[GFN1-xTB (tight binding)] In2Ga2N3As [Pm], +0.75% uniaxial strain along [100]: energy relative to the unstrained cell = 0.283 meV/atom, uniaxial stress, positive in tension = 0.734 GPa
[PBEsol] HgIn2Se4 [Aem2]: energy of formation = -0.42 eV/atom
[LDA] FeCo2NiB2 [Cm]: net moment = 0.54 μB/atom
[PET-MAD-S 1.6 (machine-learned potential)] Ru2Mo2CAs3 [P3m1, trigonal]: volume = 14.0 Å³/atom
[r2SCAN] ordered MoSi0.5Ge1.5 [Pm, monoclinic], +2% equibiaxial strain in (001): lattice constant a = 6.403 Å, lattice constant b = 3.497 Å, lattice constant c = 8.455 Å, density = 7.682 g/cm³, mean distance to the nearest neighbour = 2.592 Å, shortest distance from Si to its first shell of neighbours = 2.526 Å
[r2SCAN] PbHgAsBr [R3m], on the lattice of CdHgAsBr: density of states within about 0.2 eV of the Fermi level = 0.200 states/eV per atom, mean Fermi velocity = 2.743 10⁵ m/s
[PBEsol] Al2Pt3Co3 [Fmmm, orthorhombic]: energy of formation = -0.45 eV/atom
[r2SCAN] VTi3Si2Ge2 [Pmmm, orthorhombic], +0.8% equibiaxial strain in (001): calculated band gap = 0.00 eV
[PBEsol] Sr2SeSO2 [Cc, monoclinic], +1% equibiaxial strain in (001): longest distance from S to its first shell of neighbours = 1.712 Å, strain normal to the (001) plane = -0.860 %
[r2SCAN] Na4CuO3 [Cc]: largest spin moment on one atom = 0.518 μB
[PBE] ZnMgSSe [Pmm2, orthorhombic], +2% [001] uniaxial strain, lateral dimensions fixed: static permittivity = 8.8
[PBE+D3(BJ)] CdSb2 [Pna2_1, orthorhombic]: hole mass (harmonic mean over directions) = 0.364 m_e
[EAM (force field)] CoAg2Cu [P2/m], +0.8% biaxial strain in the (010) plane: volume = 14.7 Å³/atom
[PBE] SnCrNb [Ima2, orthorhombic]: net moment = 0.54 μB/atom
[PET-MAD-S 1.6 (machine-learned potential)] MgSnSb2 [R3m]: energy of formation = -0.17 eV/atom
[PBE] AlInCu2Co2 [P-6m2, hexagonal]: density = 7.927 g/cm³, mean distance to the nearest neighbour = 2.437 Å, lattice constant a = 4.248 Å, lattice constant c = 5.184 Å, mean distance from the Co site to its 14 nearest neighbours = 2.749 Å